Calculated properties

Task: estimate the r2SCAN+rVV10 result for Tl2CuBr4 (P4/mmm).
Answer: sizes of spin moments (with spin-orbit coupling, Cu) 0.46 μB